Simulation summary

We ran LAK on r²SCAN geometries on an O atom (bonded to 1 In, 1 Ga and 2 Zn; 2.89 Å from the defect) at interstitial H (charge -1; as H on metal; nearest metals Zn at 1.7 Å, Zn at 1.8 Å, Zn at 2.9 Å, In at 3.0 Å and Ga at 3.6 Å) in InGaZnO₄ (amorphous, low density, 5.24 g/cm³) (remark: such values missed their lab check; a learned potential made the glass; usually not the lowest form at this charge; includes a lasting rearrangement of the glass) and found that its quadrupole coupling C_Q of ¹⁷O is -1.77 MHz.
When an N atom (in a molecule with no bond to the surface; bonded to 2 H and C; accepting an H bond from O, donating an H bond to O) of intact adsorbed BuNH2 on amorphous SiO2 with 4.1 OH per nm² (coverage 0.69 per nm²) is calculated with r²SCAN+rVV10 (remark: one small patch, and a learned potential made the glass; the surface is metastable, as it has a lower form), the bond length N-H is 1.02 Å, the bond length N-C is 1.48 Å, the hydrogen-bond length from H to its acceptor (accepted from O) is 1.42 Å, the hydrogen-bond length from H to its acceptor (donated to O) is 2.00 Å and the height above the adsorbate-free surface's top heavy atom is -0.5 Å.